Compound & System & Functional & Remark & Energy change on moving the solute from a substitutional site in bulk NiSi₂ to the segregation site [eV] \\
\hline
As substituting for Si at the metastable form of the coincidence interface of Si-terminated NiSi2(111) with N-terminated TiN(111) & solute occupying the most open Si site, one per 0.88 nm², surface cells matched 7:12, rotated by 10.9°, TiN strained -2.8% and -2.8% & r2SCAN meta-GGA & not checked against measurements; an idealized interface, with no sites tried inside the TiN; the clean interface may be only metastable & -0.44 \\